Simulation summary

- (100) germanium substrate, originally bare with buckled dimers in a p(2×2) pattern, that has taken up 6.3 × 10¹⁴ Br atoms cm⁻², recoil ejection of Br from the surface, PKA: outermost Br with 1 Br–Ge bond to the surface, E_PKA = 3.941 eV, direction: outward normal, cell: 1.28 nm², temperature: 0 K, one trajectory: r2SCAN molecular dynamics maximum restoring force F_max on Br 2.11 eV/Å, upward displacement of the Br atom at maximum force 0.60 Å, polar ejection angle θ as the Br clears the surface 18 degrees, tangential kinetic energy of the bromine atom as it breaks free of the surface 0.05 eV, slab KE as Br clears the surface 0.27 eV, greatest atomic displacement in the substrate at the instant the recoiling Br escapes 0.80 Å
- Br-exchanged hydroxylated monoclinic HfO₂(-111) slab with 2.3 terminal and 2.3 bridging OH nm⁻² and 3.1 Br nm⁻² in place of OH, recoil ejection of Br from the surface, one trajectory with 6.028 eV imparted along the outward normal to Br lying 0.29 Å below the uppermost atom and held to the surface by 2 Br-Hf bonds, 1.31 nm² surface cell at 0 K: r2SCAN molecular dynamics maximum restoring force F_max on Br 2.10 eV/Å, upward displacement of the Br atom at maximum force 0.76 Å, polar ejection angle θ as the Br clears the surface 15 degrees, tangential kinetic energy of the bromine atom as it breaks free of the surface 0.10 eV, slab KE as Br clears the surface 0.14 eV, greatest atomic displacement in the substrate at the instant the recoiling Br escapes 0.20 Å